Calculated properties

Crystal; Space group; Theory; Remark; Net moment [μB per atom]
Li₄O₃; #160; r2SCAN meta-GGA; the magnetic order is undecided; 0.03
Mo₂TiN₄; #60; r2SCAN meta-GGA; -; 0.00
Cr₂PbBaO₅; #3; r²SCAN+U; -; 0.00
CaPbC₂O₆; #14; r2SCAN meta-GGA; -; 0.00
Hf₄Mn₃Li₈O₁₅; #8; r²SCAN+U; -; 0.00
Co₅NiO₁₂; #12; r²SCAN+U+rVV10; -; 0.00
PtPdMg₂; #139; r2SCAN meta-GGA; -; 0.00
CoHgF₆; #225; HSE06 hybrid DFT; -; 0.00
MnV2O4F2; P42/mnm; r²SCAN+U; -; 0.78
HfCdMgLi₂O₅; #5; r2SCAN meta-GGA; -; 0.00
FeMoSr; #129; r2SCAN meta-GGA; the magnetic order is undecided; 0.95
MoHf₂O₇; #11; r²SCAN+rVV10; -; 0.00
CrScF₆; #225; r²SCAN+U; -; 0.00
RuNbCrSe₆; #160; r²SCAN+rVV10; the magnetic order is undecided; 0.00
ReSc₂; #227; r2SCAN meta-GGA; the magnetic order is undecided; 0.04
Au₂MnZr; #12; r2SCAN meta-GGA; -; 0.00